Simulation summary

[SevenNet-l3i5+D3(BJ) (machine-learned potential)] AlN (F-43m): ΔH_f = -1.53 eV per atom; vs experiment: AlN (hexagonal, P63mc): formation enthalpy -318 kJ/mol (298 K)
[rigid-ion Morse (force field)] cotunnite-type ZrO2 (Pnma), (001) surface, 12.9 Å film: surface energy γ = 1.59 J m⁻²; vs experiment: ZrO2 (monoclinic, P21/c): mean surface energy 1.9 J/m² (surface enthalpy, derived from calorimetric data)